Task: estimate the HSE06+D3(BJ) result for InPS3 (space group C2/m, No. 12).
Answer: conduction-band effective mass 0.46 m₀

Task: estimate the HSEsol result for Ba3Zn3SbAs2H3 (space group R3, No. 146).
Answer: conduction-band effective mass 0.19 m₀

Task: estimate the DFT (LDA) result for Pb2Hg4Se3S3 (space group P1).
Answer: conduction-band effective mass 0.28 m₀

Q: What does r²SCAN+D3(BJ)-ATM give for Nb4N4SO3 (space group P1, No. 1) (remark: doubtful)?
A: The conduction-band effective mass is 0.97 m₀.

Q: What does DFT-PBEsol give for In3GaAlP5 (space group Cm)?
A: The conduction-band effective mass is 0.10 m₀.

Task: estimate the DFT-r2SCAN result for InAlSe2 (space group C2/c, No. 15).
Answer: conduction-band effective mass 0.26 m₀

Q: What does r²SCAN+D3(BJ)-ATM give for CuGaSTe (space group I2_12_12_1, No. 24)?
A: The conduction-band effective mass is 0.12 m₀.

Q: What does vdW-DF-cx give for Rb2ThSnS4 (space group P2/m)?
A: The conduction-band effective mass is 0.86 m₀.